second transition state in the aqueous cleavage of the Si-As bond of SiH2(OH)-AsH2 (a cluster model of arsenic-doped silicon) by OH⁻ with N(CH3)4⁺, 3 further explicit waters, etchant at 1 mol/L, its parts already together, associative path; at this point: Si-As breaks by B3LYP-D4/C-PCM -> Si-As distance (bond to the leaving group) 3.066 Å, magnitude of the imaginary frequency 66 cm-1
the second transition state in the aqueous oxidation of the Si-As bond of SiH2(OH)-AsH2 (a cluster model of arsenic-doped silicon) by H2O2 with HCl, 3 further explicit waters, etchant at 1 mol/L, its parts already together, multistep oxidation; at this point: H transfer by B3LYP-D4/C-PCM -> Si-As distance (bond to the leaving group) 2.395 Å, magnitude of the imaginary frequency 485 cm-1